First-principles data

crystal	space group	case	functional	remark	result
Hf2NiAl3	R-3m	-	PBEsol+SOC	-	calculated electronic band gap 0.0 eV
W2CrS4Se2	P3m1	-	r2SCAN+rVV10	-	electron effective mass 1.48 m_0
Mn3Nb2Ru3	Cmmm	-	PET-OMat-S (machine-learned potential)	-	E_form -0.1 eV atom⁻¹
HfSn7B4N4	Cm	-	TPSS	-	density of states within about 0.4 eV of the Fermi energy 0.243 states/eV per atom
Zr2TiPt4Si4	Immm	+2.4% uniaxial strain along [010], other dimensions held	r2SCAN	-	calculated electronic band gap 0.0 eV
Ta2Co	I4/mcm	+1.6% uniaxial strain along [001]	PET-OMAD-S (machine-learned potential)	-	E(ε) − E(0) 2.517 meV per atom; uniaxial stress (tension positive) 3.322 GPa
HfFeRhAl	F-43m	-	MACE-MPA-0 (machine-learned potential)	without LO-TO splitting	maximum zone-center phonon frequency (no LO-TO splitting) 285 cm-1
C7H5P	Pc	-	HSE06+BSE	doubtful: the cell may not be fully relaxed	binding energy of the lowest Q = 0 exciton 1.652 eV